## CdIn$_2$O$_4$ (I4$_1$/amd), Al dopant on a Cd site, 1 out of 4
optB88-vdW results
remark: doubtful: it includes the strain energy of another functional's geometry
substitutional energy: -3.2 eV

## KNaSe (F$\bar{4}$3m), P dopant on a Se site, 1 out of 8
r2SCAN+D3(BJ) results
substitutional energy: 3.6 eV

## wurtzite MgO (P6$_3$mc), In dopant on a Mg site, 1 out of 18
PBEsol results
substitutional energy: 3.9 eV

## TiNbSi$_2$ (Immm), Zr dopant on a Nb site, 1 out of 8
PBE results
substitutional energy: -0.1 eV

## La$_2$CuAl$_7$ (P4mm), Fe dopant on a Cu site, 1 out of 4
r²SCAN results
substitutional energy: 1.3 eV

## anti-K2NiF4-type Ca$_4$P$_2$O, Cl dopant on an O site, 1 out of 5
r²SCAN results
remark: doubtful
substitutional energy: 5.4 eV

## HfNbC$_2$ (Pmmm), Y dopant on a Hf site, biaxial ε$_∥$ = +0.8% in (100) ({110} in cubic indices), 1/8 substitution
r²SCAN results
remark: doubtful: it includes the strain energy of another functional's geometry
substitutional energy: 1.7 eV

## CdSnS$_3$ (R$\bar{3}$), In dopant on a Cd site, 1 out of 6
PBEsol+D3(BJ) results
remark: doubtful: it includes the strain energy of another functional's geometry
substitutional energy: 0.1 eV

## Pb₃SSeTe (P3m1), Bi at the Te position (Bi_Te), sublattice concentration 1/4
PET-MAD-S 1.6 (machine-learned potential) results
substitutional energy: 1.5 eV

## Li2PbGeS4 (I-42m), Al substituting for Ge, 1 in 4
AM05 results
substitutional energy: -0.4 eV

## Hf4C3N (Pm-3m), Ta substituting for Hf (next to 6 C), 1 in 16
PET-OMat-S (machine-learned potential) results
substitutional energy: 0.6 eV

## Pt$_3$CuAl$_4$ (R3), Ge dopant on an Al site (next to 1 Cu and 6 Pt), 1 out of 16
PET-MAD-S 1.6 (machine-learned potential) results
substitutional energy: 1.9 eV

## SnSi$_2$ (P$\bar{3}$m1), B dopant on a Si site (next to 1 Si and 3 Sn), 1 out of 16
PBE results
remark: doubtful
substitutional energy: 0.6 eV

## diamond cubic Si (Fd$\bar{3}$m), substitutional O impurity, 1 out of 54
r²SCAN results
substitutional energy: -0.1 eV

## ordered Hg$_{0.5}$Zn$_{0.5}$Se (P3m1), Ga dopant on a Zn site (site 2 of 2), 1 out of 8
PBE results
substitutional energy: 0.7 eV

## CsCl-type RbI (Pm$\bar{3}$m), S dopant on an I site, 1 out of 16
MACE-MPA-0+D3(BJ) (machine-learned potential) results
substitutional energy: 2.3 eV

## HfTiS2Se2 (Pm), As substituting for Se (next to 1 Hf and 2 Ti), 1 in 8
LDA results
remark: doubtful: it includes the strain energy of another functional's geometry
substitutional energy: 1.7 eV

## ZrNi$_4$Zn (F$\bar{4}$3m), Hf dopant on a Zr site, 1 out of 4
PBEsol results
substitutional energy: 0.0 eV

## LiFe2ZnAs2 (P4mm), In substituting for Li, 1 in 4
PBE results
substitutional energy: 1.7 eV

## InGa$_2$P$_3$ (P3m1), Sn dopant on a Ga site (site 1 of 2), 1 out of 8
r2SCAN+D3(BJ) results
remark: doubtful: it includes the strain energy of another functional's geometry
substitutional energy: 1.8 eV

## ordered Ge$_{0.0625}$Si$_{0.9375}$ (P3m1), Mg dopant on a Si site (site 1 of 15), 1 out of 45
PET-OMat-S (machine-learned potential) results
substitutional energy: 2.1 eV

## ordered Ge$_{1.5}$Si$_{1.5}$N$_4$ (P$\bar{6}$), In dopant on a Ge site, 1 out of 6
PET-OMat-S (machine-learned potential) results
substitutional energy: 2.6 eV

## GeSi$_2$N$_4$ (P2$_1$/m), Sb dopant on a Ge site, 1 out of 4
PBEsol results
remark: doubtful
substitutional energy: 4.0 eV

## ordered Si$_{0.5}$Ge$_{2.5}$N$_4$ (Pm), S dopant on a N site (site 1 of 8), 1 out of 16
MACE-MPA-0+D3(BJ) (machine-learned potential) results
substitutional energy: 1.7 eV